We ran DFT-r2SCAN on Nb1 O6 Ti2 [No. 5] and found that its calculated density is 4.87 g/cm^3 and its E_coh per atom is 6.74 eV per atom.